Simulation summary

Crystal, System, Functional, Remark, Result
4H-polytype SiC(0001) with every topmost Si atom bearing one OH, "ordered monolayer of the aminosilane C15H35NOSi (O-H* + R-SiMe2(NMe2) → O-SiMe2R* + HNMe2, R = 11-hydroxyundecyl), 2.04 molecules/nm², 1 per cell", r²SCAN+rVV10 on rev-vdW-DF2 geometries, "this kind of calculation missed its lab check; on the hexagonally stacked one of this polytype's two terraces; such changes were mostly too negative; the uncoated slab has two close forms, which differ in work function; the reference surface relaxed to a lower form", coating-induced vacuum level shift without band bending 0.18 eV
"Al2O3(1-102) (α phase, clean surface)", "ordered monolayer of the sulfonic acid C4H10O3S (R-SO3H → RSO3* + H*, R = butyl, H* on a surface anion), 4.11 molecules/nm², 1 per cell", BEEF-vdW on rev-vdW-DF2 geometries, this kind of calculation missed its lab check; such changes were mostly too negative, coating-induced vacuum level shift without band bending -1.06 eV
clean Au(111), "ordered monolayer of the amine C10H6F17N (R-NH2 → RNH2*, R = 1H,1H,2H,2H-perfluorodecyl), 3.43 molecules/nm², 1 per cell", optB88-vdW on rev-vdW-DF2 geometries, this kind of calculation missed its lab check; such changes were mostly too negative; noisy by about 0.05 eV; without the herringbone reconstruction, Φ_coated − Φ_uncoated -0.96 eV
unfunctionalized TiN(100), "ordered monolayer of the thiol C6HF5S (R-SH → RS* + ½ H2, R = pentafluorophenyl), 3.74 molecules/nm², 2 per cell", optB88-vdW on rev-vdW-DF2 geometries, this kind of calculation missed its lab check; such changes were mostly too negative; noisy by about 0.05 eV, Φ_coated − Φ_uncoated 2.68 eV